Computed values

1. ordered Ga₀.₁₂₅Al₀.₈₇₅N (space group Cm, #8): DFT (r2SCAN) Frohlich binding (hole) 162 meV, Frohlich binding (electron) 75 meV
2. Al₂Fe₃Si₃ (space group P1̄, #2): DFT (r2SCAN) Frohlich binding (hole) 13 meV, Frohlich binding (electron) 28 meV
3. ordered Ga₀.₅Al₀.₅Sb (space group I4̄2d, #122): DFT (r2SCAN) Frohlich binding (hole) 3 meV, Frohlich binding (electron) 2 meV
4. YNaP₂S₆ (space group P1̄, #2): DFT (r2SCAN) Frohlich binding (hole) 87 meV, Frohlich binding (electron) 67 meV
5. alpha-Al₄SiC₄: DFT (r2SCAN) Frohlich binding (hole) 151 meV, Frohlich binding (electron) 48 meV
6. AuBaSeF (space group Cmme, #67): DFT (r2SCAN) Frohlich binding (hole) 49 meV, Frohlich binding (electron) 47 meV
7. Al₂CaAs₂O₇ (space group R32, #155): DFT (r2SCAN) Frohlich binding (hole) 535 meV, Frohlich binding (electron) 235 meV
8. Sr2BN2F (space group Pnma): DFT (r2SCAN) Frohlich binding (hole) 192 meV, Frohlich binding (electron) 110 meV
9. ordered CdTe₀.₅Se₀.₅ (space group P4̄m2, #115): DFT (r2SCAN) Frohlich binding (hole) 17 meV, Frohlich binding (electron) 7 meV
10. MoO₃ (space group Pna2₁, #33): DFT (r2SCAN) Frohlich binding (hole) 360 meV, Frohlich binding (electron) 131 meV
11. HfZrO4 (space group P-1): DFT (r2SCAN) Frohlich binding (hole) 292 meV, Frohlich binding (electron) 234 meV
12. Hf₃CeO₈ (space group P1, #1): DFT (r2SCAN) Frohlich binding (hole) 252 meV